Calculated properties

- Hg2SiO4 in Fddd: r2SCAN, of the electrons alone, at long wavelengths birefringence 0.249, refractive index 2.023; vs measured: Hg2SiO4 (phase not stated): refractive index 1.95 (at 589 nm, greatest principal value)
- silver bismuth tungsten oxide AgBiW2O8 in C2/m: HSE06, of the electrons alone, at long wavelengths birefringence 0.110, refractive index 2.148
- two-layer pseudowollastonite (CaSiO3): r2SCAN, of the electrons alone, at long wavelengths birefringence 0.040, refractive index 1.648; vs measured: refractive index 1.615 (α, pseudowollastonite); CaSiO3 (wollastonite, triclinic, P-1): size of the birefringence 0.014 (at 589 nm, natural mineral)
- Ba2Sb2O7 in Imma: r2SCAN, of the electrons alone, at long wavelengths birefringence 0.015, refractive index 1.996
- bismuth magnesium vanadium oxide BiMg2VO6 in Cmcm: HSE06, of the electrons alone, at long wavelengths birefringence 0.144, refractive index 1.877
- gadolinium tungsten oxide Gd2WO6 in P212121: HSE06, on the structure from r2SCAN, of the electrons alone, at long wavelengths birefringence 0.029, refractive index 2.041
- magnesium nickel oxide MgNi4O8 in R-3m: HSE06, on the structure from r2SCAN+U, of the electrons alone, at long wavelengths birefringence 1.106, refractive index 2.570
- monoclinic Ag3VO4: HSE06, of the electrons alone, at long wavelengths birefringence 0.110, refractive index 2.100
- indium tungsten oxide In6WO12 in R-3: HSE06, of the electrons alone, at long wavelengths birefringence 0.051, refractive index 2.110
- BaTeO3 in P21/m: HSE06, of the electrons alone, at long wavelengths birefringence 0.139, refractive index 1.857
- monoclinic HfO2: HSE06, of the electrons alone, at long wavelengths birefringence 0.074, refractive index 2.063; vs measured: HfO2 (monoclinic, P21/c): refractive index 1.89 (film, at 630 nm, sputtered 180 min, 780 nm thick, spectrophotometry)
- strontium nickel oxide SrNi4O8 in R-3m: HSE06, on the structure from r2SCAN+U, of the electrons alone, at long wavelengths birefringence 1.042, refractive index 2.414
- beta-Pb3V2O8: HSE06, of the electrons alone, at long wavelengths birefringence 0.097, refractive index 2.125
- spinel ZnIn2O4: r2SCAN, of the electrons alone, at long wavelengths birefringence 0.000, refractive index 2.054
- BaBe2Si2O7 in Pmn21: r2SCAN, of the electrons alone, at long wavelengths birefringence 0.011, refractive index 1.703; vs measured: BaBe2Si2O7 (barylite): size of the birefringence 0.013 (single crystal); BaBe2Si2O7 (barylite, orthorhombic): refractive index 1.7 (at 589 nm, single value)
- M-YTaO4: r2SCAN, of the electrons alone, at long wavelengths birefringence 0.122, refractive index 2.072